Calculated properties

| crystal | space group | case | method | result |
|---|---|---|---|---|
| InZn$_3$AgS$_5$ | P1 | - | DD-RSH-CAM | calculated widest gap in the density of states around E$_F$ 3.054 eV; calculated energy gap between occupied and unoccupied states 3.054 eV |
| YBa$_2$B$_2$O$_6$Cl | P2$_1$/m | Lu at the Y position, 1 of 4 replaced | r²SCAN+D3(BJ) | calculated widest gap in the density of states around E$_F$ 4.759 eV; calculated energy gap between occupied and unoccupied states 4.759 eV |
| MgCdZn2O4 | Cmmm | neutral Mg-on-Cd antisite, 32-atom cell | BEEF-vdW | calculated widest gap in the density of states around E$_F$ 1.157 eV; calculated energy gap between occupied and unoccupied states 1.157 eV |
| HfMnF$_6$ | R$\bar{3}$ | Lu at the Hf position, 1 of 4 replaced | HSE06 | calculated widest gap in the density of states around E$_F$ 4.770 eV; calculated energy gap between occupied and unoccupied states 0.000 eV; total spin moment per cell 19 μB; highest spin magnetic moment among all atomic sites 4.666 μB |